mixed-valence perovskite CsAuCl3 by PBE0@PBE (remark: doubtful: the step to a band edge, which was taken from another method's bands, may not hold here) → calculated bandgap energy 1.4 eV
In2AlSb3 in P3m1, V_{In}× center (site 2 of 2), 24-atom simulation cell, with respect to the elemental phases by PET-OMat-S (machine-learned potential) → formation enthalpy 2.2 eV